{"compound": "Al₂SnO₅", "space_group": "No. 63", "method": "rigid-ion Morse (force field)", "bulk modulus [GPa]": 190}
{"compound": "NbGaCl₆", "space_group": "No. 148", "method": "PBEsol", "bulk modulus [GPa]": 10}
{"compound": "CrTiSiC₃", "space_group": "No. 156", "method": "MACE-MPA-0 (machine-learned potential)", "bulk modulus [GPa]": 147}
{"compound": "K2AlTlI6", "space_group": "R3", "method": "PBEsol", "bulk modulus [GPa]": 13}
{"compound": "RbNa₂As", "space_group": "No. 166", "method": "BEEF-vdW", "bulk modulus [GPa]": 12}
{"compound": "TaNb", "space_group": "No. 227", "method": "r2SCAN", "bulk modulus [GPa]": 187}
{"compound": "Ir2CuZn", "space_group": "C2/m", "method": "PET-OMat-S (machine-learned potential)", "bulk modulus [GPa]": 208}
{"compound": "TaMoRu₃Ir₃", "space_group": "No. 187", "method": "PET-OMAD-S (machine-learned potential)", "bulk modulus [GPa]": 311}
{"compound": "Mg₄Zn₄S₇Se", "space_group": "No. 156", "method": "PET-OMat-S+D3(BJ) (machine-learned potential)", "bulk modulus [GPa]": 65}
{"compound": "HfZrCSe", "space_group": "No. 186", "method": "PET-MAD-S 1.6 (machine-learned potential)", "bulk modulus [GPa]": 151}
{"compound": "Bi3AlSe6", "space_group": "R3m", "method": "PET-OMAD-S+D3(BJ) (machine-learned potential)", "bulk modulus [GPa]": 49}
{"compound": "Sr₂Mn₂SnGe", "space_group": "No. 74", "method": "PBEsol", "remark": "not the ground state", "bulk modulus [GPa]": 41}